1. Li2O [Pnma], (010) surface, 4.6 Å film: r2SCAN CBM depth below vacuum 1.09 eV
2. BaTlAs [P3m1, trigonal], (112̄0) surface plane, 6.9 Å slab: PBEsol CBM depth below vacuum 2.70 eV
3. Ga4Al2AsSb5 [C2], (100) surface, 19.2 Å film: r²SCAN+D3(BJ)-ATM CBM depth below vacuum 4.12 eV
4. CuSnSbSe₃ [P2₁/m, monoclinic], (110) surface plane, 10.7 Å slab: HSE06 CBM depth below vacuum 3.84 eV